Calculated properties

Calculations on an ordered monolayer of the thiol C6H6S (R-SH → RS* + ½ H2, R = phenyl) on bare Nb(110) (3.72 molecules per nm², 2 per cell) with rev-vdW-DF2 (remark: this kind of calculation missed its lab check; such tilts were far too large; a ring has leant over, and binds through its carbons) yield a mean tilt of the tails from the surface normal of 51 degrees. With rev-vdW-DF2, we obtain for an ordered monolayer of the amine C4H11N (R-NH2 → RNH2*, R = butyl) on bare RuAl(110) (5.32 molecules per nm², 2 per cell) (remark: this kind of calculation missed its lab check; r2SCAN+rVV10's magnetism here may be an artefact; such tilts were far too large) a mean tilt of the tails from the surface normal of 11 degrees. With rev-vdW-DF2, we obtain for an ordered monolayer of the sulfonic acid C8H18O3S (R-SO3H → RSO3* + H*, R = octyl, H* on a surface anion) on unmodified AlN (10-10) surface (2.59 molecules per square nanometre, with 2 in the computational cell) (remark: this kind of calculation missed its lab check; such tilts were far too large) a mean tilt of the tails from the surface normal of 60.5 degrees. Calculations on an ordered monolayer of the carboxylic acid C7HF5O2 (R-COOH → RCOO* + ½ H2, R = pentafluorophenyl) on clean ruthenium (0001) surface (3.97 molecules per square nanometre, with 2 in the computational cell) with rev-vdW-DF2 (remark: this kind of calculation missed its lab check; such tilts were far too large) yield a mean tilt of the tails from the surface normal of 5.5 degrees. Calculations on an ordered monolayer of the thiol C10H5F17S (R-SH → RS* + H*, R = 1H,1H,2H,2H-perfluorodecyl, H* on a surface anion) on unmodified GaN (10-10) surface (2.43 molecules per square nanometre, with 2 in the computational cell) with rev-vdW-DF2 (remark: this kind of calculation missed its lab check; such tilts were far too large) yield a mean tilt of the tails from the surface normal of 53.5 degrees. Calculations on an ordered monolayer of the amine C10H6F17N (R-NH2 → RNH2*, R = 1H,1H,2H,2H-perfluorodecyl) on bare CoSi2(111), ending in a Si-Co-Si trilayer (3.28 molecules per square nanometre, with 2 in the computational cell) with rev-vdW-DF2 (remark: this kind of calculation missed its lab check; such tilts were far too large) yield a mean tilt of the tails from the surface normal of 35 degrees.